* cubic Zr3Ag (space group #223): MS2 DOS within ~0.4 eV of E_F 1.122 states/eV per atom
* MoPtNi2 (space group Pnma): DFT (r2SCAN) DOS within ~0.4 eV of E_F 0.747 states/eV per atom